DFT results

[PBE0-D3(BJ)//ωB97X-D3(BJ)] the gas-phase dissociation AlMe(AsH3) → AlMe + AsH3 (remark: not checked against measurements): bond cleavage energy at 0 K = 0.14 eV
[r2SCAN-D4//ωB97X-D3(BJ)] cleavage of the SBr₂–O bond in gas-phase SOBr₂ (remark: not checked against measurements): bond cleavage energy at 0 K = 4.55 eV
[CCSD(T)//ωB97X-D3(BJ)] removal of OH from gaseous IrO(OH)₂ to leave IrO(OH) (remark: not checked against measurements): bond cleavage energy at 0 K = 2.75 eV
[PBE0-D3(BJ)//ωB97X-D3(BJ)] the gas-phase dissociation Cu(nacnac)(PH3) → Cu(PH3) + nacnac, nacnac: N,N'-dimethyl-2,4-pentanediiminato (remark: not checked against measurements): bond cleavage energy at 0 K = 4.06 eV
[B2GP-PLYP-D3(BJ)//ωB97X-D3(BJ)] gas-phase dissociation TaMe2 → TaMe + CH3 (remark: not checked against measurements; spin-contaminated): bond cleavage energy at 0 K = 3.02 eV
[ωB97M-V//ωB97X-D3(BJ)] gas-phase dissociation Ni(CO)2(CNMe) → Ni(CO)2 + CNMe, CNMe: methyl isocyanide (remark: not checked against measurements): bond cleavage energy at 0 K = 1.43 eV
[B2GP-PLYP-D3(BJ)//ωB97X-D3(BJ)] the gas-phase dissociation AlH2(PH3) → AlH(PH3) + H (remark: not checked against measurements): bond cleavage energy at 0 K = 2.37 eV
[r2SCAN-D4//ωB97X-D3(BJ)] cleavage of the WS₂–S bond in gas-phase WS₃ (remark: not checked against measurements; a ground state's spin is unsure): bond cleavage energy at 0 K = 4.85 eV
[CCSD(T)//ωB97X-D3(BJ)] the gas-phase dissociation AlHBr2 → AlBr2 + H (remark: not checked against measurements): bond cleavage energy at 0 K = 3.52 eV
[B2GP-PLYP-D3(BJ)//ωB97X-D3(BJ)] cleavage of the AsO₂–H bond in gas-phase AsO₂H (remark: not checked against measurements): bond cleavage energy at 0 K = 2.39 eV
[ωB97M-V//ωB97X-D3(BJ)] gas-phase dissociation BH2(NHMe) → BH2 + NHMe (remark: not checked against measurements): bond cleavage energy at 0 K = 5.91 eV
[r2SCAN-D4//ωB97X-D3(BJ)] gas-phase dissociation AlMe(OSiH3) → Al(OSiH3) + CH3 (remark: not checked against measurements): bond cleavage energy at 0 K = 1.51 eV